Computed values

NbS (niobium monosulfide) (P3m1), substitutional Zr impurity at the Nb site ($\mathrm{Zr_{Nb}}$), 1 of 18 replaced by GGA-PBEsol → substitutional energy -1.3 eV
SrMg$_5$Y$_4$ (P4/mmm), substitutional Lu impurity at the Y site ($\mathrm{Lu_{Y}}$) (next to 8 Mg and 6 Y), 1 of 16 replaced by r²SCAN → substitutional energy 0.2 eV
Ag$_4$In$_5$ (C2/m), substitutional Pb impurity at the In site ($\mathrm{Pb_{In}}$) (10-fold site), 1 of 15 replaced by HSE (remark: doubtful: it includes the strain energy of another functional's geometry) → substitutional energy 0.1 eV
CsTi$_5$Se$_8$ (C2/m), substitutional Bi impurity at the Se site ($\mathrm{Bi_{Se}}$) (site 3 of 4), 1 of 16 replaced by LDA (remark: doubtful: it includes the strain energy of another functional's geometry) → substitutional energy 2.4 eV
Sc$_4$SiS$_3$ (I4/mmm), substitutional P impurity at the S site ($\mathrm{P_{S}}$) (site 1 of 2), 1 of 12 replaced by PET-OMAD-S (machine-learned potential) → substitutional energy 1.0 eV
Sr$_3$Cd$_2$P$_4$ (C2/m), substitutional C impurity at the P site ($\mathrm{C_{P}}$) (8-fold site), 1 of 16 replaced by HSE (remark: doubtful: it includes the strain energy of another functional's geometry) → substitutional energy 3.9 eV
PdAl5 (I4/mcm), Cd substituting for Al (9-fold site), 1 in 40 by r²SCAN → substitutional energy 0.5 eV
YNbN2 (P63/mmc), Zr substituting for Nb, 1 in 8 by PET-OMAD-S (machine-learned potential) → substitutional energy -0.9 eV
Sc$_3$PtAu$_2$In$_3$ (P31m), substitutional Zn impurity at the In site ($\mathrm{Zn_{In}}$), 1 of 9 replaced by r2SCAN+SOC (remark: doubtful: it includes the strain energy of another functional's geometry) → substitutional energy 0.4 eV
Ga2TeS, Ge substituting for Ga (next to 1 Ga, 1 S and 2 Te) in a sheet, 1 in 16 by GGA-PBEsol (remark: doubtful) → substitutional energy 1.3 eV
LaY$_5$N$_6$ (C2/m), substitutional Hf impurity at the Y site ($\mathrm{Hf_{Y}}$) (site 2 of 3), 1 of 20 replaced by GGA-PBEsol → substitutional energy -0.7 eV
MgRu$_2$Ge$_2$ (I4/mmm), substitutional Os impurity at the Ru site ($\mathrm{Os_{Ru}}$), 1 of 10 replaced by MACE-MPA-0 (machine-learned potential) → substitutional energy 0.7 eV
Cu3Au-type MnPt$_3$, substitutional Ga impurity at the Mn site ($\mathrm{Ga_{Mn}}$), 1 of 8 replaced by SevenNet-l3i5 (machine-learned potential) → substitutional energy -0.1 eV
SnGaF5 (C2/c), Au substituting for Sn, 1 in 4 by SevenNet-l3i5 (machine-learned potential) → substitutional energy 4.3 eV
SrPt$_2$B (P3$_2$12), substitutional Al impurity at the B site ($\mathrm{Al_{B}}$), 1 of 9 replaced by HSE → substitutional energy -0.7 eV
Sr$_3$Al$_2$Si$_2$ (C2/m), substitutional Sn impurity at the Al site ($\mathrm{Sn_{Al}}$), 1 of 10 replaced by GGA-PBEsol → substitutional energy -0.3 eV
Pd$_2$Si (palladium silicide) (Fm$\bar{3}$m), substitutional As impurity at the Si site ($\mathrm{As_{Si}}$), 1 of 8 replaced by r²SCAN → substitutional energy 1.0 eV
ZrNb$_3$C$_4$ (R$\bar{3}$m), substitutional B impurity at the C site ($\mathrm{B_{C}}$) (next to 3 Nb and 3 Zr), 1 of 16 replaced by r²SCAN → substitutional energy 0.6 eV
LaPdGa$_2$Si (C2), substitutional In impurity at the Si site ($\mathrm{In_{Si}}$), 1 of 5 replaced by r2SCAN+rVV10 → substitutional energy 0.4 eV
AgCuCdSnSe4 (I-4), Cl substituting for Se, 1 in 20 by GGA-PBEsol (remark: doubtful) → substitutional energy -0.2 eV
InAl2BP4 (Amm2), Be substituting for B, 1 in 4 by r2SCAN+D3(BJ)-ATM → substitutional energy -1.1 eV
AgIn$_3$Sb$_2$Te$_2$ (P$\bar{4}$m2), substitutional Cd impurity at the In site ($\mathrm{Cd_{In}}$) (next to 2 Sb and 2 Te), 1 of 12 replaced by r2SCAN+SOC → substitutional energy 0.3 eV
La$_2$Ir$_4$AsP$_3$ (P$\bar{4}$m2), substitutional Ga impurity at the As site ($\mathrm{Ga_{As}}$), 1 of 4 replaced by r²SCAN → substitutional energy 0.1 eV
MgSnSb$_2$ (I$\bar{4}$2d), substitutional In impurity at the Mg site ($\mathrm{In_{Mg}}$), 1 of 10 replaced by optB86b-vdW (remark: doubtful: it includes the strain energy of another functional's geometry) → substitutional energy 0.6 eV
ScAl2Si (P4/mmm), Ge substituting for Al, 1 in 16 by optPBE-vdW (remark: doubtful: it includes the strain energy of another functional's geometry) → substitutional energy 0.2 eV
K$_2$HfPoO$_6$ (Fm$\bar{3}$m), substitutional Zr impurity at the Hf site ($\mathrm{Zr_{Hf}}$), 1 of 4 replaced by r2SCAN+SOC → substitutional energy 0.1 eV
Sc$_2$Zn$_2$O$_5$ (R3m), substitutional Y impurity at the Sc site ($\mathrm{Y_{Sc}}$) (5-fold site), 1 of 8 replaced by r²SCAN → substitutional energy 1.2 eV
SrCa7 (Fm-3m), Na substituting for Sr, 1 in 4 by GGA-PBEsol → substitutional energy 0.2 eV
TiVMo$_6$ (P4/mmm), substitutional Nb impurity at the vanadium site ($\mathrm{Nb_{V}}$), 1 of 4 replaced by HSE (remark: doubtful: it includes the strain energy of another functional's geometry) → substitutional energy 0.1 eV
V4SnC2Se (P-6m2), Si substituting for C, 1 in 8 by r²SCAN → substitutional energy 2.1 eV
scheelite-type zirconium germanate, substitutional Re impurity at the Ge site ($\mathrm{Re_{Ge}}$), 1 of 8 replaced by r2SCAN+D3(BJ) → substitutional energy 3.1 eV
Sr$_2$CaPbSe$_4$ (P2/m), substitutional Bi impurity at the Pb site ($\mathrm{Bi_{Pb}}$), 1 of 4 replaced by optB88-vdW (remark: doubtful: it includes the strain energy of another functional's geometry) → substitutional energy 1.8 eV